Task: estimate the DFT-LDA result for SrIrRhO6 in P312, #149.
Answer: mean density of states in a window of roughly ±0.2 eV centred on EF 0.939 states/eV per atom and largest atomic spin magnetic moment 0.000 μB